{"formula": "Zn2AuPd8", "sg": "C2/m", "case": "(001) surface plane, 17.8 Å thick film", "xc": "PBEsol", "density of states within about 0.2 eV of the Fermi energy [states/eV per atom]": 0.878}
{"formula": "Al2Mg2Se5", "sg": "P-3m1", "case": "2D slab, 1 monolayer", "xc": "r2SCAN+D3(BJ)", "cleavage energy E_cl [J/m²]": 0.25}
{"formula": "Al3Mn", "sg": "Fmmm", "xc": "PBEsol+DMFT", "calculated band-gap energy [eV]": 0.00, "lab value": "Al3Mn (phase not stated): band gap 0 eV (metallic, no gap)"}
{"formula": "RhNbSi", "sg": "Pnma", "case": "neutral Si-on-Rh antisite defect (SiRh), 24-atom supercell", "xc": "r²SCAN", "density of states within about 0.4 eV of the Fermi energy [states/eV per atom]": 0.443}
{"formula": "ordered In0.5Al0.5Sb", "sg": "R3m", "case": "neutral vacant In site (VIn) (site 2 of 2), 32-atom supercell", "xc": "PBEsol", "calculated widest gap in the density of states around E_F [eV]": 0.321, "calculated energy separation between the highest filled and lowest empty states [eV]": 0.000}
{"formula": "Al2PN", "sg": "Cm", "xc": "HSE06@PBE", "calculated band-gap energy [eV]": 3.08}
{"formula": "VHfO4", "sg": "P2_1/c", "xc": "HISS", "calculated band-gap energy [eV]": 3.84}
{"formula": "RhZrMg2", "sg": "I4/mmm", "case": "(100) surface plane, 10.7 Å thick film", "xc": "r²SCAN", "average nearest-neighbour interatomic distance [angstrom]": 2.767, "extent of the slab's atomic coordinates along the surface normal [angstrom]": 9.291, "minimum interatomic distance [angstrom]": 2.589}